First-principles data

PBE predicts that a 2D form of Ge₂PBr (biaxial strain ε_∥ = -1.2%) has a mean distance to the nearest neighbour of 2.503 Å, a height between the outermost atoms of 8.708 Å, a shortest distance from Ge to its first shell of neighbours of 2.421 Å and a longest distance from Ge to its first shell of neighbours of 2.950 Å.
PBEsol predicts that orthorhombic In₄PAs₂Sb in Amm2, #38 (+2.25% shear deformation between [001] and [100]) has a mean distance to the nearest neighbour of 2.615 Å, a shortest distance from As to its first shell of neighbours of 2.611 Å and a longest distance from As to its first shell of neighbours of 2.691 Å.
PBEsol predicts that tetragonal MoNbN₂ in P4/mmm, #123 (in the unit cell of ZrNbN₂) has a mean distance to the nearest neighbour of 2.227 Å and a mean distance from the Mo site to its 6 nearest neighbours of 2.228 Å.
PBEsol gives monoclinic ordered Ge₁.₅Si₁.₅N₄ in C2, #5 ((001) biaxial strain, ε_∥ = +3%, ε_⊥ = 0) a mean distance to the nearest neighbour of 1.792 Å, a shortest distance from Si to its first shell of neighbours of 1.750 Å and a longest distance from Si to its first shell of neighbours of 1.803 Å.